Compound & Symmetry & Method & Electronic band gap at the r2SCAN level without SOC [eV] \\
\hline
LiPaSb$_{2}$S$_{6}$ & R3, rhombohedral & r2SCAN & 1.64 \\